cleavage of adsorbed SiBr2Cl2 into adsorbed SiBrCl2 and one Br adatom on the Si-terminated (021) face of TiSi2 in the C49 structure (lattice constants ordered a < c < b) by rev-vdW-DF2 (remark: the saddle is mainly another motion than the bond's breaking) => Si-Br distance in the transition state (breaking bond) 2.25 Å, magnitude of the transition state's imaginary frequency (rigid slab) 98 cm-1, net Bader charge on the adsorbate in the transition state -0.24 e, zero-point correction to the forward barrier -0.02 eV
SiH2Br2_ads → SiH2Br_ads + Br_ads on silicon-terminated Mo3Si(110) by rev-vdW-DF2 (remark: it probably has a faster way to split) => Si-Br distance in the transition state (breaking bond) 2.90 Å, magnitude of the transition state's imaginary frequency (rigid slab) 52 cm-1, net Bader charge on the adsorbate in the transition state -0.76 e, zero-point correction to the forward barrier -0.02 eV